- B-Nb2O5 [C2/c], As_{O} defect, on the 8f site with 2 Nb neighbours at a mean 1.94 Å: r2SCAN with HSE06 band edges (remark: a lower state may be missing; a further charge may be stable; this method missed its lab check) highest stable charge 7 e
- rutile GeO2 [P42/mnm], Er on Ge's site: DD-RSH-CAM (remark: a further charge may be stable; this method missed its lab check) highest stable charge 1 e, lowest stable charge -1 e
- cubic La2O3, Ru_{i} defect: hybrid DFT (HSE06) (remark: a lower state may be missing; a further charge may be stable; this method missed its lab check) highest stable charge 5 e, lowest stable charge 0.00 e
- ordered AlSb0.5As0.5 [P-4m2], Si_{i} defect, an ordered alloy: hybrid DFT (HSE06) (remark: a further charge may be stable; a lower state may be missing; this method missed its lab check) highest stable charge 2 e, lowest stable charge 0.00 e
- GaAl3P4 [P-43m], Ta on Al's site, an ordered alloy: hybrid DFT (HSE06) highest stable charge 2 e, lowest stable charge 0.00 e
- cubic Sc2O3 [Ia-3], Pt_{Sc} defect, on the 24d site with 6 O neighbours at a mean 2.12 Å: DD-RSH-CAM (remark: the carriers may be the host's own; a charge may not be stable; a further charge may be stable) highest stable charge 3 e
- In3AlAs4 [P-43m], Pb on In's site, an ordered alloy: DD-RSH-CAM (remark: this method missed its lab check) highest stable charge 1 e, lowest stable charge 0.00 e
- stibnite (Sb2S3), B_{i} defect: hybrid DFT (HSE06) (remark: a lower state may be missing; this method missed its lab check) highest stable charge 3 e, lowest stable charge -1 e
- ordered Ga0.875Al0.125As [F-43m], Pd_{Al} defect, an ordered alloy: DD-RSH-CAM highest stable charge 1 e
- ZrSiO4 [I41/amd], Pt_{i} defect: DD-RSH-CAM (remark: a further charge may be stable; a lower state may be missing; this method missed its lab check) highest stable charge 4 e
- ordered Ga0.125Al0.875N [Cm], Mn_{i} defect, an ordered alloy: hybrid DFT (HSE06) (remark: a lower state may be missing; a charge may not be stable; this method missed its lab check) highest stable charge 4 e, lowest stable charge -2 e
- clausthalite (PbSe), Cl_{Se} defect: hybrid DFT (HSE06) (remark: a further charge may be stable; this method missed its lab check) highest stable charge 1 e, lowest stable charge 0.00 e
- zinc-blende BN, Mn_{B} defect: DD-RSH-CAM (remark: this method missed its lab check) highest stable charge 2 e, lowest stable charge -1 e
- CaF2 [Fm-3m], Se on F's site: r2SCAN with HSE06 band edges (remark: a further charge may be stable; the carriers may be the host's own; a charge may not be stable; this method missed its lab check) highest stable charge 5 e